Formula & Space group & Case & Method & Remark & Result \\
\hline
rhombohedral YOF & R-3m & B on O's site & r2SCAN meta-GGA & this charge state isn't settled & Bader charge of the B atom in charge state +5 2.37 e; Bader charge of the B atom in charge state +3 0.99 e; Bader charge of the B atom in charge state +1 -0.30 e; Bader charge of the B atom in charge state -1 -1.49 e; Bader charge of the B atom in charge state -2 -1.84 e; Bader charge of the B atom in charge state -3 -2.16 e \\
otherwise H-covered Si(001)-2×1 & - & reaction GeH3Cl(g) → GeH3* + Cl* (dissociative adsorption) at the two atoms of one dimer (bare Si and bare Si), 2.36 nm² cell & rev-vdW-DF2//r²SCAN+rVV10 & r2SCAN+rVV10 missed its lab check on barriers & energy barrier relative to the adsorbed reactants 0.12 eV; energy of the activated complex with the isolated reactants taken as zero -0.43 eV; reverse activation barrier E$_{a}$,r 2.24 eV \\
aqueous conversion of [Ce(OH)3(H2O)4]⁺ (pentagonal bipyramidal, singlet) to [Ce(OH)3(H2O)3]⁺ (octahedral, singlet) & - & balanced by liquid water & ωB97M-V/SMD//B3LYP-D4 with 12 explicit outer waters and a learned potential's vibrations & not checked against measurements; unsure by about 10 kJ/mol & standard Gibbs free energy change at 25 °C 32.0 kJ/mol \\
dissociative ionization of gaseous GaH(OH$_{2}$) by electron impact to give GaH + H$_{2}$O⁺ + 2 e⁻ & - & - & CCSD(T)//ωB97X-D3(BJ) & not checked against measurements & thermochemical reaction threshold ΔE(0 K) 12.77 eV \\
antipolar o-ZrO$_{2}$ (Pbca) with 6.25% Mn cation substitution compensated by 3.12% vacancies on the O sublattice & - & stress-free, one quasi-random Zr30Mn2O62 cell & r²SCAN+rVV10 & not checked against measurements & ΔE relative to the polar Pca2_1 phase -11.5 meV per formula unit \\
V_O defect in the interface region of a-SiO$_{2}$ on a-InGaZnO$_{4}$ & - & 5.9 Å into the amorphous SiO2 from interface 2, total charge 0, reaction: Si-Si + HF → Si-F + H-Si & r²SCAN+rVV10 + transition-state theory with a kT/h prefactor & one path at one site in one model; may include a change elsewhere in the stack; the reactants have a lower arrangement; not checked against measurements & log₁₀ of the forward reaction rate (s⁻¹) including zero-point energy at 125 °C -4.7; log₁₀ of the forward reaction rate (s⁻¹) including zero-point energy at 400 °C 2.7 \\
bare Mo(110) slab & - & reaction Hf(NMe2)4 → Hf(NMe2)3* + NMe2* (Hf(NMe2)4 = tetrakis(dimethylamido)hafnium) at a full inhibitor layer of butanal (bound by butanal → C4H7O* + ½ H2; 5.9 per nm²), 1.54 nm² cell, gas at 10 Pa & transition-state theory on r²SCAN+rVV10 & not checked against measurements; from a constrained structure, not a true saddle; the final products' energy is unknown; with estimated vibrations & log10 of the net rate per site in s⁻¹ at 150 °C, ignoring competing reactions -66.7; log10 of the net rate per site in s⁻¹ at 250 °C, ignoring competing reactions -55.2; log10 of the net rate per site in s⁻¹ at 350 °C, ignoring competing reactions -47.3 \\
gas-phase dissociation MoOCl(OEt)⁺ → MoOCl + OEt⁺ (rearranged) & - & - & ωB97M-V//ωB97X-D3(BJ) & not checked against measurements & dissociation energy at 0 K 2.17 eV \\